DFT results

[r2SCAN+rVV10] low-cristobalite SiO2(101) with 4.9 Si–CH3 per square nanometre, etch step (*O)3Si(CH3) + HCl(g) → (*O)2SiCl(CH3) + *OH (HCl breaking the Si-O back bond), 1.63 nm² cell: theoretical gap of the thin slab with its surface states (before the step) = 6.68 eV, theoretical gap of the thin slab with its surface states (at the transition state) = 5.93 eV, theoretical gap of the thin slab with its surface states (with the products adsorbed) = 6.49 eV
[HSE06-D3(BJ)//r2SCAN+rVV10] Ge(111), with one H on each top Ge atom, etch step (*Ge)GeH2Cl → *GeH + GeHCl(g) (GeHCl leaving), 1.25 nm² cell (remark: its k-points omit Γ, so the gap may be too wide; the saddle covers only part of the step): theoretical gap of the thin slab with its surface states (at the transition state) = 1.81 eV
[HSE06-D3(BJ)//r2SCAN+rVV10] amorphous Si3N4 with 4.3 NH2 and 4.3 NH per nm², reaction N-H* + SiH3(NiPr2) → N-SiH3* + HNiPr2 (first ligand exchange), 1.16 nm² cell (remark: its edge-sharing tetrahedra may be unusually reactive; one patch of a glass that a learned potential made): theoretical gap of the thin slab with its surface states (after the step, with any gaseous product gone) = 4.50 eV, highest occupied level of the slab (after the step, with any gaseous product gone, relative to vacuum) = -5.46 eV, lowest unoccupied level of the slab (after the step, with any gaseous product gone, relative to vacuum) = -0.96 eV